wurtzite GaN, fluorine interstitial neighboring a hydrogen interstitial, charge 0, Cs symmetry, atom: the defect's F, with 1 H, 3 Ga and 5 N as neighbours; r²SCAN; on-site force constant along the stiffest axis (all other atoms fixed) 15.0 eV/Å²; second-largest eigenvalue of the single-atom Hessian (all other atoms frozen) 10.6 eV/Å²; minimum principal value of the onsite force-constant tensor Φii (all other atoms clamped) 9.66 eV/Å²
dissociative attachment process e + HfO(OH) → O⁻ + Hf(OH) in the gas phase; PBE0-D3(BJ)//ωB97X-D3(BJ) (remark: not checked against measurements); thermochemical threshold at 0 K 6.03 eV
cassiterite (SnO₂), titanium-on-tin substitution; r2SCAN with HSE06 band edges + a polaron self-interaction correction (remark: such peaks were too low in GaN; this method missed its lab check on levels); free-to-bound emission peak (radiative electron capture, initial q = +1) 1.50 eV
clean Au(111) single-crystal surface, ordered monolayer of the phosphonic acid C10H6F17O3P (R-PO(OH)2 → RPO3H* + ½ H2, R = 1H,1H,2H,2H-perfluorodecyl), molecular coverage 3.43 nm⁻², 1 per periodic cell; optB88-vdW on rev-vdW-DF2 geometries (remark: not checked against measurements; without the herringbone reconstruction); reaction energy per molecule relative to the uncoated surface and gas-phase molecules (negative = favorable) -1.66 eV
amorphous mixed oxide of indium, gallium and zinc in the atomic proportions 4:1:1, O atom (bonded to 4 In at 2.11 to 2.21 Å), quenched structure 1, no defects; r2SCAN with semicore states (remark: such values missed their lab check; a learned potential made the glass); ¹⁷O quadrupolar coupling constant C_Q -1.53 MHz
F/H-terminated AlN(101̄0) (one F per surface Al, one H per surface N), etch step *AlF + *N + HF(g) + H2O(g) → *AlF-F + *N-H + H2O(g) (HF splitting its H-F bond over AlF and N, with H2O as the proton's relay), simulation cell of 0.93 nm²; transition-state theory on r2SCAN+rVV10 (remark: not checked against measurements; the products lie above the transition state); log base 10 of the per-second reaction rate constant of the adsorbed species at 25 °C -25.5; log base 10 of the per-second reaction rate constant of the adsorbed species at 250 °C -10.1; log base 10 of the per-second reaction rate constant of the adsorbed species at 600 °C -1.9
zinc-blende InP (F-43m), interstitial H, charge +1; PBEsol; nearest-neighbor H–P distance 1.44 Å; nearest-neighbor H–In distance 2.14 Å; d(H–In) for the 2nd–4th nearest In atoms 3.20 Å
In-doped layered hexagonal GaN (16.7% of cation sites, layers held flat), zero stress, one Ga₄₀In₈N₄₈ special quasirandom structure (SQS); HSE06 on r2SCAN+rVV10 geometries (remark: not checked against measurements); valence band offset relative to the wurtzite phase (anion-aligned) 0.32 eV; CBM offset from the wurtzite phase with alignment at the anions -0.01 eV
Zn on B's site in free-standing monolayer h-BN; rev-vdW-DF2; equilibrium charge state at midgap -1 e
substitution of C₂H₃N₃ for H₂O in aqueous [Hg(H₂O)₆]²⁺ to form [Hg(C₂H₃N₃)(H₂O)₅]²⁺, ligand, in any protonation state: 1,2,4-triazole; PBE0-D3(BJ)/SMD//B3LYP-D4 with 12 explicit outer waters (remark: the same calculation in ωB97M-V/SMD missed its lab check; the method's mean absolute error on like measurements is 2.2 log units); log₁₀ K_bind (25 °C) 5.4
N(CH₃)₂ transfer from adsorbed CpAl(N(CH₃)₂)2 to the Al/Ir-terminated IrAl(110) surface to leave adsorbed CpAl(N(CH₃)₂); harmonic transition-state theory on RPBE//rev-vdW-DF2; log₁₀ of the forward rate constant kf (s⁻¹) at 200 °C 2.0; log₁₀ of the forward rate constant kf (s⁻¹) at 300 °C 4.0; log₁₀ of the forward rate constant kf (s⁻¹) at 400 °C 5.4; log10 of the reverse rate coefficient in s⁻¹ per surface site at 300 °C, for unit coverages of the reacting species 2.5; log10 γ at 300 °C, γ = reaction probability per gas-surface collision -6.6
amorphous In-Ga-Zn oxide (In:Ga:Zn = 1:1:4), Zn atom (bonded to 4 O at 1.96 to 2.05 Å), defect-free, quenched sample 3; r2SCAN with semicore states (remark: such values missed their lab check; a learned potential made the glass); ⁶⁷Zn quadrupolar coupling constant C_Q 19.8 MHz
gas-phase reaction CH3N(CH3)CHO → CH3N(CH3)CO + H; RPBE//PBE0-D3(BJ) (remark: not checked against measurements); 298 K enthalpy of reaction 364.3 kJ/mol
first-order saddle point along the gas-phase silylation pathway from SiH₂Cl₂ + SiH₄ to SiH₃SiH₂Cl + HCl, S = 0 pathway; ωB97X-D3(BJ); Si-Cl distance (breaking bond) 2.54 Å; Mayer bond index of the breaking Si···Cl bond 0.51; H-Si distance (breaking bond) 1.75 Å; Mayer bond index of the breaking H···Si bond 0.34; forming Si–Si bond length 2.57 Å; Mayer BO (Si-Si, forming) 0.53
gas-phase dissociative electron attachment e⁻ + SnEt3Cl → SnEt2Cl + C2H5⁻; ωB97M-V//ωB97X-D3(BJ) (remark: not checked against measurements); thermochemical threshold at 0 K 2.99 eV
Ag (Fm3̄m), 90° (edge) 1/2⟨110⟩ dislocation, Burgers vector b = 1/2⟨110⟩, line direction ξ = ⟨112⟩, glide on (111), dipole supercell, d_core–core = 25 Å; r2SCAN on PBEsol geometries (remark: not checked against measurements); total dislocation energy per unit length, core plus elastic 0.405 eV/Å
Ti(HI)(NH)I₂* fragmentation step giving Ti(NH)I₂* + HI* on a TiN(100) slab with an N/Ti mixed termination; optB88-vdW//rev-vdW-DF2 (remark: this method puts whole depositions too far uphill); energy of reaction with all species adsorbed separately 0.06 eV
gas-phase reaction MoF6 + cyclo[CH2SiH2CH2SiH2] → Mo(CH2SiH2CH2SiH2F)F5, second reactant: a molecular model of a carbosilane ring of two Si; surface modeled: a low-k organosilicate; transition-state theory with Eckart tunneling on ωB97M-V//ωB97X-D3(BJ) (remark: not checked against measurements); log10(k∞/cm³ molecule⁻¹ s⁻¹) at 100 °C -32.7; log10(k∞/cm³ molecule⁻¹ s⁻¹) at 200 °C -29.0; log10(k∞/cm³ molecule⁻¹ s⁻¹) at 300 °C -26.5; log10(k∞/cm³ molecule⁻¹ s⁻¹) at 400 °C -24.8
C interstitial within a freestanding 1T-HfS₂ monolayer; HSE06 (remark: the same atoms are lower as another defect; such values missed their lab check); (0/+2) charge transition level above the VBM 0.81 eV; (0/+2) charge transition level below the CBM 1.37 eV; absolute (+2/0) transition level (vacuum level = 0) -6.24 eV
a-InGaZnO₄ at a low density of 5.53 g/cm³, Ga atom (bonded to 4 O; 3.97 Å from the defect) at interstitial H (charge -1; as H on metal; nearest metals Zn at 1.7 Å, Zn at 1.7 Å, Ga at 3.3 Å, Zn at 3.5 Å and In at 3.7 Å); r²SCAN (remark: such values missed their lab check; a learned potential made the glass; usually not the lowest form at this charge); C_Q(⁷¹Ga) -15.1 MHz; electric field gradient asymmetry parameter 0.25
Li2CuSn (F-43m); RPBE + Boltzmann transport with electron-phonon scattering (remark: the same calculation in r2SCAN missed its lab check); intrinsic (phonon-limited) resistivity ρ at 295 K 8.52 μΩ·cm; electron mean free path at 295 K, ρλ/ρph 13.6 nm
CH₃NCHCH* dissociation to CH₃NCHC* + H* on the CoSi(100) surface exposing both Co and Si; optB88-vdW//rev-vdW-DF2 (remark: the same calculation in rev-vdW-DF2 missed its lab check; the barrier may be too low, as DFT didn't follow the whole path); barrier height from the adsorbed reactant to the transition state 0.70 eV
H_i defect in amorphous In-Ga-Zn oxide, cation ratio In:Ga:Zn = 2:2:1, 168-atom cell, configuration 5, Fermi energy at the conduction band edge, ½H₂ reference; DD-PBE0 (remark: a learned potential made the glass; not checked against measurements; includes a lasting rearrangement of the glass); most-stable-site formation energy (charge -1, OH plus two adjacent trapped electrons) 0.00 eV
diamond-cubic Si (Fd-3m) with 3.12% of its atoms replaced by N (1.5×10²¹ cm⁻³), periodic impurity array (q = 0), undoped r2SCAN latt. params., site sym. 3m, w/o SOC; TASK on r2SCAN geometries (remark: not checked against measurements; another form is close in energy, and other methods may prefer it); magnetic moment per dopant atom 1 μB; local magnetic moment of N 0.06 μB; magnetic moment on the neighbours of N 0.27 μB
the gas-phase dissociative ionization e⁻ + SeO2F → SeO2⁺ + F + 2 e⁻; r2SCAN-D4//ωB97X-D3(BJ) (remark: not checked against measurements); thermochemical threshold at 0 K 13.54 eV
glassy SiO_x at x = 1.75 (Si₄₀O₇₀ structural model), one H2O molecule, at the bottleneck of one simulation cell, within a ring of 11 Si and 9 O, centered 2.03 Å from the nearest atom of the unperturbed glass, shortest contact H···O 1.68 Å; PBE0-D3(BJ) on r2SCAN+rVV10 geometries (remark: not checked against measurements; the glass is a bond-switching model); overall permeation barrier along the optimal minimum-energy path (MEP) through the glass, referenced to the isolated gas species 0.38 eV; diffusion energy barrier ΔE_diff (top of the easiest pathway through the glass, with the lowest-energy site as zero) 0.80 eV
acetic acid adsorbed on a free monolayer of MoS2, coverage 0.72 per nm², intact; HSE06-D3//r2SCAN+rVV10 (remark: not checked against measurements); adsorption energy, defined as E(adsorbate/surface) − E(surface) − E(free adsorbate) -0.38 eV
amorphous mixed oxide of indium, gallium and zinc in the atomic proportions 1:1:2, O atom (neighbours Ga at 1.81 Å (which has 3 O), Zn at 1.94 Å (4 O), Zn at 1.96 Å (4 O); 3.23 Å from the defect) at an O vacancy (charge +1; the missing O was bonded to 1 In, 1 Ga and 2 Zn; nearest metals Ga at 1.9 Å, Zn at 1.9 Å, In at 2.1 Å, Zn at 2.4 Å and In at 3.3 Å); r²SCAN (remark: not checked against measurements; a learned potential made the glass; it may ionize in a larger cell; this form is never the stable one in HSE06); ¹⁷O isotropic hfcc -25.3 MHz; principal ¹⁷O HFCC (smallest in magnitude) -12.4 MHz; oxygen-17 principal hyperfine parameter A of intermediate magnitude -12.7 MHz; principal ¹⁷O hyperfine coupling constant of largest magnitude -50.8 MHz
c-Si, substitutional platinum atom, charge +1, spin 1/2, about C3v symmetry, nucleus: Si with 4 Si at 2.36 Å, 9.81 Å from the atom with the most spin, mean of 3 alike; PBEsol on HSE06 geometries (remark: rough, as it's sensitive to the k-mesh; the isotropic part lacks core polarization); isotropic hyperfine interaction with the ²⁹Si nucleus -2.19 MHz; ²⁹Si dipolar hyperfine coupling T (A∥ = a_iso + 2T) -1.24 MHz
CH₃CNC/Ru(101̄5); r2SCAN+rVV10//rev-vdW-DF2 (remark: the same calculation in rev-vdW-DF2 missed its lab check); formation energy (gas-phase references: CH₄, NH₃, H₂) 3.04 eV
LiPt7 (Fm-3m); PBEsol (remark: not checked against measurements); G/A (ballistic) across (001) 1.44 ×10¹⁵ S/m²; G/A (ballistic) across (110) 1.44 ×10¹⁵ S/m²; G/A (ballistic) across (111) 1.36 ×10¹⁵ S/m²; ballistic conductance per area, mean over all planes 1.44 ×10¹⁵ S/m²
the gas-phase dissociative electron attachment e⁻ + BMe2(NH3) → BMe2⁻ + NH3; PBE0-D3(BJ)//ωB97X-D3(BJ) (remark: not checked against measurements); thermochemical threshold at 0 K 1.01 eV